First-principles data

A substitutional nickel impurity at the silicon site in β-silicon carbide (3C polytype, charge -1, spin 3/2, about Td symmetry, nucleus: Si with 4 C at 1.85 to 1.90 Å, 3.07 Å from the atom with the most spin, mean of 12 alike) was studied in DD-PBE0 on HSE06 geometries, where its Voronoi atomic spin population ρ equals 0.017 electrons.

2H-WSe<sub>2</sub> (P63/mmc) with a substitutional P_Se density of 6.7×10²⁰ cm⁻³ (2.08% of the Se sublattice) (bulk layered structure, periodically repeated neutral impurities, r2SCAN+rVV10 lattice of the pure host, spin-orbit coupling not included) was studied in LAK on r2SCAN+rVV10 geometries (remark: the same calculation in HSE06 missed its lab check), where its calculated shift in band-gap energy when the undoped host is given as many holes, balanced by a uniform negative background charge equals 0.001 eV.

Within detailed balance with unit sticking on RPBE//rev-vdW-DF2, AlF<sub>3</sub>* on Rh(100) (remark: the same calculation in rev-vdW-DF2 missed its lab check on binding energies) is found to have a log10 of the rate constant for desorption in s⁻¹ at 200 °C of 9.2, a log10 of the rate constant for desorption in s⁻¹ at 300 °C of 10.3 and a log10 of the rate constant for desorption in s⁻¹ at 400 °C of 11.0.

Within LAK on r2SCAN geometries, an O atom (bonded to 2 In and 1 Zn; 2.72 Å from the defect) at an O vacancy holding one H (charge +1; as H on metal; the missing O was bonded to 2 In and 2 Zn; nearest metals Zn at 1.7 Å, In at 2.0 Å, In at 2.6 Å, Zn at 2.8 Å and Zn at 3.0 Å) in a-InGaZnO (In:Ga:Zn = 5:1:6) (remark: such values missed their lab check; a learned potential made the glass) is found to have a ¹⁷O QCC (C_Q) of 4.08 MHz.

Within HSE06, substrate-free 1L 1T-HfS<sub>2</sub> containing an intralayer B interstitial (remark: the same atoms are lower as another defect; such values missed their lab check) is found to have a (2+/+) defect level above the top of the valence band of 0.79 eV, a (2+/+) defect level below the bottom of the conduction band of 1.39 eV and a CTL (+2/+1) w.r.t. vacuum of -6.26 eV.

a Si dangling bond with mixed back-bonding (two O, one Si) near SiO<sub>2</sub>-covered Si(111) (1.4 Å into the amorphous SiO2 from interface 1, total charge 0, reaction: Si-H + HF → Si-F + H2) was studied in HISS + transition-state theory with a kT/h prefactor (remark: one path at one site in one model; an end point may not be fully relaxed; the products have a lower arrangement; not checked against measurements), where its log10 of the ZPE-corrected reverse rate constant in s⁻¹ at 125 °C equals -13.7 and its log10 of the ZPE-corrected reverse rate constant in s⁻¹ at 400 °C equals -2.6.

The ligand transfer F* + AlCl(CH3)2 → Cl* + AlF(CH3)2, which hands Cl to the added Zr atom (originally bonded to 6 F; already with 1 Cl in place of as many F) on β-ZrF<sub>4</sub>(100) bearing one additional ZrF<sub>4</sub> unit (simulation cell with a 1.54 nm² cross-section parallel to the surface) was studied in transition-state theory on r2SCAN+rVV10 (remark: this method missed its lab check on barriers; a lower path may exist; the products lie above the transition state), where its log10 of the gas-surface reaction rate per open site in s⁻¹ at 1 Torr and 350 °C, gas phase as the initial state equals 4.2, its log10 of the first-order rate constant in s⁻¹ for reaction of the adsorbed reactant at 150 °C equals 1.5, its log10 of the first-order rate constant in s⁻¹ for reaction of the adsorbed reactant at 250 °C equals 3.6 and its log10 of the first-order rate constant in s⁻¹ for reaction of the adsorbed reactant at 350 °C equals 5.1.

Within r2SCAN+rVV10, the etch step *ReO3 + *Cl → ReO3Cl(g) (the Re is an adatom, and takes Cl from the terrace) on Re(0001) with 5.7 Cl per nm² on its terrace (1.05 nm² cell) is found to have a ZPE(TS) − ZPE(IS) of -0.01 eV and a zero-point correction to the reaction energy to the separated products of -0.01 eV.

An O atom (bonded to 1 In, 1 Ga and 1 Zn; 3.31 Å from the defect) at an O vacancy with one H 2.1 Å away (charge -1; as H on metal; the missing O was bonded to 2 In, 1 Ga and 1 Zn; the metals nearest to the vacant site are In at 1.3 Å, In at 2.1 Å, Ga at 2.3 Å, Zn at 2.7 Å and Ga at 3.4 Å) in amorphous InGaZnO4 (cooled at 3 K/ps) was studied in HSE06 on r2SCAN geometries (remark: such values missed their lab check; a learned potential made the glass; metals trap two of the electrons, and in HSE06 such forms are almost never as stable as charge +1), where its ¹⁷O QCC (C_Q) equals 4.42 MHz.

An O atom (bonded to 4 In; 2.73 Å from the defect) at an O vacancy holding one H (charge +1; as H on metal; the missing O was bonded to 4 In; nearest metals In at 2.1 Å, In at 2.1 Å, In at 2.4 Å, In at 2.5 Å and Ga at 3.4 Å) in amorphous In-Ga-O with In:Ga = 2:1 was studied in r²SCAN (remark: not checked against measurements; a learned potential made the glass; without the cell's charged background, about 0.2 eV higher per unit of positive charge; with the core hole its sign may differ), where its initial-state oxygen 1s core-electron binding energy minus its mean value in the film without defects equals 0.12 eV and its initial-state oxygen 1s core-electron binding energy minus that of the same atom without the defect equals 0.33 eV.

a tetragonal KNbO<sub>3</sub>(001) film (space group P4mm) between two short-circuited SrO-terminated SrMoO<sub>3</sub>(001) electrodes (17 cation planes thick, ending in NbO2, cubic perovskite SrMoO3 strained to fit the film, started as one domain, polarity named as it started, planes counted from the interface that the polarization points away from) was studied in r2SCAN+rVV10 (remark: not checked against measurements; the film split into two opposed domains, so its polarization and field are only means), where its DOS(E<sub>F</sub>) of cation plane 13 equals 0.66 per eV per cation, its DOS(E<sub>F</sub>) of cation plane 14 equals 0.0071 per eV per cation, its DOS(E<sub>F</sub>) of cation plane 15 equals 0.43 per eV per cation, its DOS(E<sub>F</sub>) of cation plane 16 equals 0.0046 per eV per cation and its DOS(E<sub>F</sub>) of cation plane 17 equals 0.38 per eV per cation.

Within HSE06-D3(BJ)//r2SCAN+rVV10, the etch step SF4(g) → F (on 1 Al) + SF3 (on 1 O) (SF4 breaking its S-F bond) on clean amorphous Al<sub>2</sub>O<sub>3</sub> surface (computational cell spanning 1.11 nm² in the surface plane) (remark: one patch of a glass that a learned potential made) is found to have a calculated HOMO–LUMO gap of the thin slab before the step, including surface states of 5.36 eV, a vacuum-aligned HOMO level of the starting slab of -8.05 eV, a pre-reaction lowest unoccupied energy level of the slab with respect to vacuum of -2.69 eV and a calculated thin-slab energy gap with the products still on the surface, taking surface states into account of 5.45 eV.

Within HSE06 on r2SCAN geometries, an O atom (bonded to 2 In and 2 Zn at 2.02 to 2.46 Å) in amorphous In-Zn-O with In:Zn = 1:2 (non-defective cell, melt-quench realization 5) (remark: such values missed their lab check; a learned potential made the glass) is found to have a ¹⁷O QCC (C_Q) of -2.46 MHz.

A substitutional palladium impurity at the bismuth site in rhombohedral bismuth telluride (R-3m) was studied in HSE06 (remark: a charge may not be stable; this method missed its lab check), where its lowest stable charge state equals -3 e.

heavily doped InSb (F-43m) with 1.56% substitution of In by Zn ([Zn] = 2.3×10²⁰ cm⁻³) (ordered doping with neutral centers, lattice parameters constrained to undoped r2SCAN+rVV10 values, excluding spin-orbit coupling) was studied in LAK on r2SCAN geometries (remark: not checked against measurements), where its Fermi velocity relative to that of the undoped band, corrected for supercell zone folding equals 0.99, its spectral weight retained by the unfolded band at E<sub>F</sub> equals 99 %, its proportion of the band's wavefunction weight on Zn sites at E = E<sub>F</sub> equals 0.6 % and its percentage contribution of the replaced atom to the undoped band at the Fermi level equals 0.3 %.

A W atom (bonded to 5 Cl, and to 4 Co of the surface) of intact adsorbed WCl5 on clean Co(0001) (θ = 1.19 nm⁻²) was studied in RPBE ΔSCF on r2SCAN+rVV10 geometries (remark: its lab check passed, but had no case like this; its calibration, in a metal, may not carry over; about the mean of a spin-split line; less sure for a transition metal in a compound), where its BE(W 4f7/2) relative to the Fermi edge with single-line experimental calibration equals 32.18 eV.

Within binary-encounter-Bethe (BEB) theory on G0W0 levels//ωB97X-D3(BJ), gaseous SiMe3 (name: trimethylsilyl radical) (remark: not checked against measurements) is found to have an electron energy at the ionization cross section maximum of 66 eV.

Within optB88-vdW//rev-vdW-DF2, H loss from SiH<sub>2</sub>I<sub>2</sub>* to give SiHI<sub>2</sub>* and H* on the Si-terminated (112) facet of tetragonal-phase WSi<sub>2</sub> already carrying 8.0 Cl adatoms per nm² (1.24 nm² of surface per periodic cell) (remark: the same calculation in rev-vdW-DF2 missed its lab check on clean surfaces' barriers; the layer has a lower arrangement that the search missed; the surface itself rearranges; counts from the reactant's rearranged layer; the top may be too high, as its layer is in a higher form than the reactant's; may include a further rebuilding of the surface; no saddle was found on the path) is found to have a highest energy on the proposed pathway, relative to the vapor-phase reactant of 0.79 eV and a coverage-induced shift of the proposed path's energy maximum (vs. clean surface, gas-phase reference) of 1.28 eV.

Within r²SCAN, a Zn atom (bonded to 5 O; to 4 O without the defect; 3.57 Å from the defect) at an O vacancy (charge +2; the missing O was bonded to 1 Ga and 2 Zn; nearest metals Ga at 1.8 Å, Zn at 2.1 Å, Zn at 2.5 Å, Zn at 3.2 Å and Zn at 3.6 Å) in amorphous Ga-Zn-O with Ga:Zn = 1:5 (remark: such values missed their lab check; a learned potential made the glass) is found to have a C_Q(⁶⁷Zn) of -23.5 MHz and an asymmetry parameter η of the electric field gradient tensor of 0.78.

Within r2SCAN+rVV10 with HSE06 band edges, a substitutional selenium impurity at the antimony site in aluminum antimonide (AlSb) (F-43m) (at the chemical-potential limit giving the lowest formation energy, Δμ(Se) = -1.65 eV, Δμ(Sb) = -0.48 eV (elemental references)) (remark: not converged with the cell's size; not checked against measurements) is found to have a formation energy E<sub>f</sub> of the defect with charge -1 for a Fermi level at the top of the valence band of 3.42 eV.

the transition state in the aqueous cleavage of the Ti-N bond of Ti(NH2)3-NHTi(NH2)3 (a cluster model of a nitrogen-rich nitride of Ti) by acid hydrolysis with H3O⁺ (3 further explicit waters, etchant at 1 mol/L, hydrolysis; at this point: Ti-N breaks) was studied in B3LYP-D4/C-PCM, where its magnitude of the unstable-mode frequency equals 72 cm-1.

one C atom on free-standing graphene with a divacancy rebuilt as three pentagons and three heptagons was studied in rev-vdW-DF2 on r2SCAN+rVV10 geometries (remark: barely checked against measurements), where its binding energy at the most stable site (relative to the free atom, positive if bound) equals 4.36 eV and its ΔE vs a pristine-sheet adatom (deepest site) equals -3.02 eV.

gaseous Sn(CH3O)(CH3)3 was studied in ωB97X-D3(BJ), where its molecular dipole moment equals 2.08 D.

interfacial W in the Ir(111)/bcc-Ta(110) coincidence-lattice supercell (A = 0.77 nm² per solute, coincidence lattice of 6:5 surface meshes, azimuthal rotation 19.5°, Ta strained by 0.8% and -1.3%) was studied in r²SCAN (remark: this method missed its lab check; an idealized interface, with no sites tried inside the Ta; the conductor would break within itself first), where its free-surface minus interface segregation energy per solute atom (Rice-Wang, negative = embrittling), with the solute on the Ir fracture surface equals -0.54 eV and its work of separation with solute minus that without, per area (solute on the Ir side of the fracture) equals -0.11 J/m^2.

the vapor-phase ligand metathesis of SiHCl<sub>3</sub> with In(CH<sub>3</sub>)<sub>3</sub> giving SiCl<sub>3</sub>CH<sub>3</sub> and InH(CH<sub>3</sub>)<sub>2</sub> was studied in transition-state theory with Eckart tunneling on PW6B95-D3(BJ)//ωB97X-D3(BJ) (remark: not checked against measurements), where its log10 k at 100 °C (high-pressure limit, k in cm³ molecule⁻¹ s⁻¹) equals -27.9, its log10 k at 200 °C (high-pressure limit, k in cm³ molecule⁻¹ s⁻¹) equals -25.4, its log10 k at 300 °C (high-pressure limit, k in cm³ molecule⁻¹ s⁻¹) equals -23.7 and its log10 k at 400 °C (high-pressure limit, k in cm³ molecule⁻¹ s⁻¹) equals -22.4.

Within r2SCAN+rVV10, the band of the Ge-Cl stretch of Cl bonded to Ge (2 modes per cell) at the reacting site after the step MoO2Cl* → MoO2* + Cl* (earlier: MoO2Cl2 dissociates at its bond to Cl) on clean p(2×2)-reconstructed Ge(100) surface with asymmetric dimers (cell covering 1.3 square nanometres) (remark: the product may have lower forms) is found to have a ⟨d⟩ of the stretching bonds of 2.181 Å and a longitudinal Cartesian force constant between the bonded atoms of 11.9 eV/Å².

the reaction SiCl4* → SiCl3* + Cl* on Si-terminated PtSi(011) (axes b < a < c) precovered with 3.8 PF3 per nm² (1.58 nm² cell) was studied in r2SCAN+rVV10//rev-vdW-DF2 (remark: the same calculation in rev-vdW-DF2 missed its lab check on clean surfaces' barriers; the layer has a lower arrangement that the search missed; the barrier may be too high, as the path starts above the reactants' lowest state; the surface itself rearranges; the layer rearranges into a higher form than its reference, and a lower one may exist), where its forward barrier E<sub>a</sub>,fwd, referenced to the adsorbed reactant equals 1.22 eV and its transition-state level on the energy profile, with the gas-phase reactant as zero equals 0.79 eV.

Within HSE06 ΔSCF on r2SCAN+rVV10 geometries, a surface Hf atom (bonded to 6 O, and to Cl of the adsorbate; 2.4 Å below the adsorbate-free surface's top heavy atom) beside reacted HCl (split into Cl (on Hf) and H (on O)) on (-111) face of monoclinic-phase HfO<sub>2</sub> hydroxylated to 2.3 terminal and 2.3 bridging OH nm⁻² with 2.3 coadsorbed H<sub>2</sub>O nm⁻² (θ = 0.76 nm⁻²) (remark: its lab check passed, but had no case like this; other products may be lower; less sure for a transition metal in a compound) is found to have a XPS chemical shift of Hf 4f7/2 from the substrate component of 0.25 eV.

Within r²SCAN, an O atom (bonded to 2 In and 1 Ga; 3.19 Å from the defect) at interstitial H (charge -1; as a hydroxyl; nearest metals Ga at 2.6 Å, Ga at 2.6 Å, Ga at 2.7 Å, Ga at 2.8 Å and Ga at 3.0 Å) in amorphous In-Ga oxide (In:Ga = 1:5) (remark: such values missed their lab check; a learned potential made the glass; metals trap two of the electrons, and in HSE06 such forms are almost never as stable as charge +1; includes a lasting rearrangement of the glass) is found to have a ¹⁷O QCC (C_Q) of 5.69 MHz and an asymmetry parameter η of the electric field gradient tensor of 0.26.

A substitutional lithium impurity at the gallium site in monoclinic gallium oxide (charge state 0, S = 1, Ga site with 4 O neighbors at 1.84 Å on average, approximate C1 symmetry) was studied in HSE06, where its N↑ − N↓ summed over all Ga atoms equals -0.04 electrons, its N↑ − N↓ summed over all Li atoms equals -0.01 electrons and its N↑ − N↓ summed over all O atoms equals 2.04 electrons.

Within HSE06 on r2SCAN geometries, an O atom (bonded to 2 Ga and 1 Zn; 2.23 Å from the defect) at interstitial H (charge +1; as a hydroxyl; nearest metals Ga at 2.4 Å, Zn at 2.7 Å, In at 2.7 Å, Ga at 2.8 Å and In at 3.2 Å) in a-InGaZnO (In:Ga:Zn = 3:2:1) (remark: such values missed their lab check; a learned potential made the glass) is found to have a ¹⁷O QCC (C_Q) of 6.14 MHz.

A Si atom (bonded to 2 N at 1.79 to 1.82 Å, 1 Si at 2.33 Å and 1 Ga at 2.40 Å; 1.1 Å from the defect's centre; 1.6 Å into the amorphous Si3N4 from the interface at the metal face (0001) of Al0.25Ga0.75N) at an N vacancy (charge -1; 1.2 Å into the amorphous Si3N4 from the interface at the metal face (0001) of Al0.25Ga0.75N) in a stack of polar-oriented Al<sub>0.25</sub>Ga<sub>0.75</sub>N with Si<sub>3</sub>N<sub>4</sub> overlayers was studied in HSE06 ΔSCF (remark: atoms' shifts narrowly missed their lab check; one small model of the interface; the frozen core made Si's shifts 12% too large in test molecules), where its Si 2p chemical shift relative to the same atom in the absence of the defect equals -1.57 eV.